zero-bias MIM junction of FE HfO2(001) (Pca2_1) with W(110) on both sides, 8 cation planes thick, bcc W strained to fit the film, abrupt single-domain model, polarization counted from cubic fluorite, with 1 O removed for each outermost cation at its top interface, polarized toward the top interface by PBEsol on r²SCAN+rVV10 geometries (remark: the same calculation in HSE06 missed its lab check) → electron barrier Φ_e at the interface with negative bound polarization charge 1.39 eV, electron injection barrier at the electrode to which the polarization points 0.59 eV, p-type Schottky barrier with polarisation pointing away from the interface 2.95 eV, Φ_p (P pointing toward the interface) 3.74 eV